First-principles data

We ran LAK on r2SCAN geometries on an O atom (bonded to 3 In and 1 Zn; 2.82 Å from the defect) at an O vacancy (charge 0; the missing O was bonded to 1 In and 2 Zn; nearest metals Zn at 1.9 Å, In at 1.9 Å, Zn at 2.3 Å, Ga at 2.8 Å and Ga at 3.0 Å) in glassy InGaZnO₄ (remark: such values missed their lab check; a learned potential made the glass) and found that its ¹⁷O quadrupolar coupling constant C_Q is -2.63 MHz.